RPBE//rev-vdW-DF2 predicts that the reaction Al(C2H5)(acac)* → Al(acac)* + C2H5* on Al-terminated NiAl(100) (acac: acetylacetonate) (remark: this method puts whole depositions too far uphill) has a reaction energy (each species adsorbed separately) of 0.49 eV.